Computed values

As measured, PbTe (Fm-3m) has an electron affinity of 4.6 eV. According to DFT (PBEsol), the (010) face of lead(II) telluride (PbTe) in P6_3/mmc, No. 194 (7.7 Å film) has a conduction band minimum below the vacuum level of 4.20 eV.
At the DFT (PBEsol) level, the (010) surface of Al2GeSiO7 in Cm (11.8 Å film) shows a conduction band minimum below the vacuum level of 4.21 eV.
At the DFT (PBE) level, the (001) face of karrooite (magnesium dititanate) in Cmcm, No. 63 (10.1 Å film) shows a conduction band minimum below the vacuum level of 3.90 eV.
At the r2SCAN meta-GGA level, the (100) face of Pb6S3SeTe2 in C2/m, No. 12 (13.2 Å film) shows a conduction band minimum below the vacuum level of 3.65 eV.
According to optB88-vdW, a thin (001)-oriented layer of potassium iodide (KI) (about 11 Å thick, with Cs for the outermost K) has a conduction band minimum below the vacuum level of 0.54 eV.
According to DFT (PBEsol), the (110) face of Cs2NaFeF6 in Fm-3m, No. 225 (12.3 Å film) has a conduction band minimum below the vacuum level of 4.76 eV.
At the DFT (PBEsol) level, the (110) face of ZrCoBi in F-43m, No. 216 (11.0 Å film) shows a conduction band minimum below the vacuum level of 3.92 eV.
According to HSE06 hybrid DFT, a neutral Sn vacancy in a sheet of SnSe2 (36-atom cell) has a conduction band minimum below the vacuum level of 5.15 eV.
According to r²SCAN+D3(BJ), a two-dimensional crystal of cadmium(II) chloride (CdCl2) in R-3m, No. 166 (1 layer) has a conduction band minimum below the vacuum level of 3.79 eV.
At the HSE06@PBE level, the (110) face of RhTaO4 in I4_1md, No. 109 (7.1 Å film) shows a conduction band minimum below the vacuum level of 5.50 eV.
In experiments on SiO2 (amorphous), the electron affinity is 0.9 eV (298 K). At the RPBE level, the (001) face of stishovite (silicon dioxide) in P4_2/mnm, No. 136 (6.7 Å film) shows a conduction band minimum below the vacuum level of 4.55 eV.
At the r²SCAN+D3(BJ) level, the (100) face of InGaAlN3 in P2_1, No. 4 (9.8 Å film) shows a conduction band minimum below the vacuum level of 3.83 eV.
According to PBE+D3(BJ), the (11-20) surface of Cd2Zn3S5 in R3m (5.9 Å film) has a conduction band minimum below the vacuum level of 3.75 eV.
At the r2SCAN meta-GGA level, a sheet of HfSe2 in P63/mmc (3 layers) shows a conduction band minimum below the vacuum level of 5.63 eV.
According to DFT (PBEsol), the (001) face of lithium metaaluminate (LiAlO2) in P4_12_12, No. 92 (4.7 Å film) has a conduction band minimum below the vacuum level of 2.60 eV.
Experiment gives SnO (P4/nmm) an electron affinity of 3.8 eV (printed film about 4 nm thick, UPS). At the rev-vdW-DF2 level, a two-dimensional crystal of alpha-stannous oxide in P4/nmm, No. 129 (5 layers) shows a conduction band minimum below the vacuum level of 4.01 eV.
According to DFT (PBE), a two-dimensional crystal of CdTeMoO6 in P-42_1m, No. 113 (1 layer) has a conduction band minimum below the vacuum level of 5.05 eV.
At the LAK level, a two-dimensional crystal of PbHgSeTe in P6_3mc, No. 186 (2 layers) (remark: doubtful) shows a conduction band minimum below the vacuum level of 5.43 eV.
At the DFT-LDA level, the (100) face of ordered GaP0.8As0.2 in Imm2, No. 44 (5.9 Å film) shows a conduction band minimum below the vacuum level of 5.07 eV.
At the r²SCAN+D3(BJ)-ATM level, a thin (110)-oriented layer of YSc2N3 (about 9 Å thick ({100} on the underlying cubic axes), with In for the outermost Y) shows a conduction band minimum below the vacuum level of 3.37 eV.
According to r²SCAN+rVV10, a two-dimensional crystal of BiSbS3 in C2/m, No. 12 (2 layers) has a conduction band minimum below the vacuum level of 4.90 eV.
At the DFT (PBEsol) level, the (11-20) face of MgBe2As2 in P-3m1, No. 164 (3.8 Å film) shows a conduction band minimum below the vacuum level of 3.57 eV.
According to HSE06@PBE, the (100) face of GaAl4P3As2 in Imm2, No. 44 (7.9 Å film) has a conduction band minimum below the vacuum level of 3.92 eV.
According to DFT (PBE), the (0001) face of α-quartz-type beryllium difluoride (10.4 Å film) has a conduction band minimum below the vacuum level of 2.05 eV.